formula	symmetry	method	ΔEf [eV per atom]	expt.
monoclinic SnPbBa2Se3S	Pm, monoclinic	DFT-HSE06	-1.4	-
W4Mo2C3Si3	P3m1	DFT-PBEsol	-0.2	-
TiRh5	Cmmm	DFT-HSE06	-0.5	-
tetragonal AgZn3Ca6Ba2	I4mm, tetragonal	DFT-r2SCAN	-0.2	-
Cs2LiAlCl6	P-3m1	r2SCAN-L	-2.0	-
HfPdCuSn	F-43m	RPA@r2SCAN	-0.5	-
orthorhombic AlRuNb	Cmcm, orthorhombic	r2SCAN+SOC	-0.5	-
hexagonal VZrHfN3	P63mc, hexagonal	PET-OMat-S (machine-learned potential)	-1.4	-
tetragonal AgY2Cd	P4/mmm, tetragonal	DFT-PBEsol	-0.4	-
Sr5Te3SSe	Cm	DFT-PBEsol	-1.9	-
MgSiO3	R32	DFT-r2SCAN	-2.9	MgSiO3 (enstatite, Pbca): formation enthalpy = -1548.9 kJ/mol (298 K)
rhombohedral InY2S	R-3m, rhombohedral	r2SCAN+rVV10	-1.5	-